* (2×1)-reconstructed Si(100) surface with each dimer atom capped by a single Cl, etch step (*Ge)(*Si)(*SiCl)SiCl + Cl2(g) → (*Si)(*SiCl)SiCl2 + *GeCl (Cl2 breaking the Si-Ge back bond; Ge in place of one of the site's Si neighbours), simulation cell of 1.18 nm²: HSE06-D3(BJ)//r2SCAN+rVV10 (remark: not checked against measurements) adsorption energy E<sub>ads</sub> before reaction (negative = exothermic) -0.19 eV, reaction energy ΔE<sub>r</sub> (product relative to isolated reactants) -1.23 eV
* OH-terminated α-cristobalite SiO<sub>2</sub>(101) with 4.9 OH nm⁻² as single silanols, reaction O-AlBr2* + H2O → O-AlBr(OH)* + HBr (co-reactant's ligand exchange; following O-H* + AlBr3 → O-AlBr2* + HBr; the grafted Al is bonded to one O and one OH of the surface), in-plane supercell area of 1.63 nm²: HSE06-D3(BJ)//r2SCAN+rVV10 (remark: not checked against measurements; includes a rearrangement of the surface) adsorption energy E<sub>ads</sub> of the reactant (negative = exothermic) -1.06 eV
* mono-Br-terminated Ge(100)-(2×1) (one Br bonded to each dimer atom), etch step (*Ge)2GeBr2 + Br(g) → (*Ge)GeBr3 + *Ge• (Br• breaking the Ge-Ge back bond; once the site has reacted with 1 Br2), surface area of 1.28 nm² per cell: rev-vdW-DF2//r2SCAN+rVV10 (remark: not checked against measurements; includes the strain of a crowded layer; one ligand starts as a bridge to another atom; without the halogen atom's spin-orbit coupling) E<sub>ads</sub> before reaction (negative = bound) -0.61 eV
* F/NH-terminated a-Si<sub>3</sub>N<sub>4</sub> (4.3 F/nm², 4.3 NH/nm²), etch step H(g) → H (on the site's neighbour N), with the surface's Si-N parted (the first reaction of H• near the Si-N back bond of (*N)2SiF2; once the site has reacted with 1 HF), near the site: one N that starts bonded to Si at 1.72, Si at 1.74 and Si at 1.77 Å, 1.16 nm² cell: HSE06-D3(BJ)//r2SCAN+rVV10 (remark: not checked against measurements; one patch of a glass that a learned potential made; one site of one small amorphous model; the surface is metastable, as it has a lower form) adsorption energy E<sub>ads</sub> before reaction (negative = exothermic) -0.04 eV